Calculated properties

## Nb4AsP3 [No. 5], uniaxial [010] strain of +2.4%, laterally clamped
PBE results
remark: doubtful
density of states within about 0.2 eV of the Fermi level: 0.151 states/eV per atom

## W2Mo2Se7Te [No. 156], -1.5% biaxial strain parallel to (0001)
PBE+D3(BJ) results
mean electron mass: 0.47 electron masses

## MgSiO3 ilmenite, +3% biaxial strain parallel to (0001)
PBEsol results
lowest optical phonon at the zone centre (negative if imaginary): 268.4 cm⁻¹

## CsBe2BO3F2 [No. 155]
PBEsol results
energy of formation: -2.89 eV per atom

## GeMoCSn [P3m1]
SevenNet-l3i5 (machine-learned potential) results
remark: without LO-TO splitting
top optical phonon: 517 cm⁻¹

## InCu7O4 [No. 12]
PBEsol results
remark: doubtful: the gap is so narrow that the bands may be inverted
mean electron mass: 0.16 electron masses

## Si3Ge5 [No. 215]
PET-OMAD-S (machine-learned potential) results
Vickers hardness (empirical estimate): 6.728 GPa
longitudinal speed of sound in a polycrystal: 5.520 km/s
transverse speed of sound in a polycrystal: 3.217 km/s
elastic Debye temperature: 381.7 K

## Ca2SnO4 [No. 55], using the Ca2PbO4 cell parameters
BLYP results
remark: doubtful
hole mass (harmonic mean over directions): 2.181 m_e

## Ca2TiSnO6 [No. 123]
LDA results
calculated band gap: 1.81 eV

## ZrSiC2 [No. 156], +0.8% biaxial strain parallel to (0001)
PBEsol results
calculated band gap: 0.86 eV

## FePdPtNi [Pmmm], on the lattice of FeCoPtNi
PBE results
density of states within about 0.2 eV of the Fermi level: 0.886 states/eV per atom
mean Fermi velocity: 3.180 10⁵ m/s
spin polarisation near the Fermi level: -56.72 %
largest spin moment on one atom: 3.006 μB

## La2Ti2O7 [Cmc21], -3.6% uniaxial strain along [010], other dimensions held
WC results
remark: doubtful
hole mass (harmonic mean over directions): 1.976 m_e

## SrAu4CTe [R3m]
PET-MAD-S 1.6 (machine-learned potential) results
remark: without LO-TO splitting
top optical phonon: 478 cm⁻¹

## Ag2Se [No. 225], +1.2% biaxial strain parallel to (001)
PBEsol results
energy relative to the unstrained cell: 0.295 meV/atom
mean in-plane stress, positive in tension: 0.251 GPa

## Pb3SiC2 [No. 156], at 0.5 gigapascals
RPBE results
calculated band gap: 0.00 eV

## In2AlSb3 [No. 8], Cm atomic arrangement with 39% mixed pairs
revTPSS results
remark: doubtful: it includes the strain energy of another functional's geometry
energy relative to the Cm order with 44% unlike pairs: -2.753 meV/atom

## Sn3S5Se [No. 156]
PBE results
hole mass (harmonic mean over directions): 0.597 m_e

## α-CsCl [Pm-3m], -1.5% biaxial strain in the (001) plane
PBE results
mean electronic relative permittivity: 2.788
long-wavelength refractive index (mean over directions): 1.670
birefringence (extraordinary less ordinary index): 0.004
measured: unstrained CsCl (CsCl type, Pm-3m): electronic permittivity = 2.6 (infrared reflectivity oscillator fit); unstrained CsCl (Pm-3m): refractive index = 1.6418 (at 589 nm)

## Y2TaNbO8 [C2], -0.75% uniaxial strain along [001]
PBEsol results
remark: without LO-TO splitting
top optical phonon: 806 cm⁻¹

## AgCuS2 [No. 14]
PET-OMat-S (machine-learned potential) results
remark: doubtful: it relaxed to a cell whose proportions differ from the given one's by over 8%
volume: 18.8 Å³ per atom

## LiPdGaF6 [No. 163]
PBEsol results
volume: 11.4 Å³ per atom

## Zn3STe2 [P3m1]
Stillinger-Weber (force field) results
volume: 25.5 Å³ per atom

## HfZr3O8 [No. 121], at 6 gigapascals
r²SCAN results
mean electron mass: 0.84 electron masses

## beta-Si3N4 [P63/m], -1.6% biaxial strain in the (10-10) plane
PBEsol results
static permittivity: 8.2
measured: unstrained Si3N4 (β, P63/m): static permittivity = 9.12 (at 10 GHz)